First-principles data

At the MACE-MPA-0+D3(BJ) (machine-learned potential) level, trigonal Na2TeI6 (P-31m) shows a formation enthalpy of -1.0 eV atom⁻¹. At the HSE06 level, trigonal SrCoO6Cl (P312) shows a formation enthalpy of -0.7 eV atom⁻¹. According to rev-vdW-DF2, monoclinic Ba2SnS3 (C2/c) (remark: doubtful: it includes the strain energy of another functional's geometry) has a formation enthalpy of -1.7 eV atom⁻¹. At the PET-MAD-S 1.6+D3(BJ) (machine-learned potential) level, monoclinic K2CdThTe2S2 (P2/m) shows a formation enthalpy of -1.5 eV atom⁻¹. According to LDA, monoclinic Zr3S3SeTe2 (Cm) (remark: doubtful: it includes the strain energy of another functional's geometry) has a formation enthalpy of -1.2 eV atom⁻¹. Experimentally, ZnSeO4 (phase not stated) has a formation enthalpy of -664.73 kJ/mol (298.15 K, solution calorimetry). At the LDA level, tetragonal ZnSeO4 (zinc selenate) (I4_1/a) shows a formation enthalpy of -1.0 eV atom⁻¹. At the vdW-DF2 level, cubic Li4Ta3NbO12 (Im-3m) shows a formation enthalpy of -2.9 eV atom⁻¹. At the HSE06 level, tetragonal SrHgIn2Ge (I4mm) shows a formation enthalpy of -0.3 eV atom⁻¹. At the r2SCAN level, monoclinic Sb2TlO4F (C2/m) shows a formation enthalpy of -1.3 eV atom⁻¹. According to MACE-MPA-0 (machine-learned potential), tetragonal Ba6InGaO10 (I-42m) has a formation enthalpy of -2.3 eV atom⁻¹. At the PBEsol level, monoclinic NaLi2Ta3O6 (Cm) shows a formation enthalpy of -2.4 eV atom⁻¹. Measurements on GaTe (C2/m) find a formation enthalpy of -78.8 kJ/mol (298 K, calorimetry). At the vdW-DF-C09 level, GaTe (Fmm2) shows a formation enthalpy of -0.3 eV atom⁻¹. According to LDA, rhombohedral Hf2NiSn3 (R-3m) has a formation enthalpy of -0.1 eV atom⁻¹. According to MACE-MPA-0 (machine-learned potential), tetragonal Sc3SiN (P4/mbm) has a formation enthalpy of -1.2 eV atom⁻¹. In experiments on NaBF4 (Cmcm), the formation enthalpy is -1843.5 kJ/mol (298 K). According to r2SCAN+D3(BJ)-ATM, ferruccite (sodium borofluoride) (Cmcm) has a formation enthalpy of -3.2 eV atom⁻¹. According to r2SCAN, hexagonal HfV2B6 (P6/mmm) has a formation enthalpy of -0.8 eV atom⁻¹.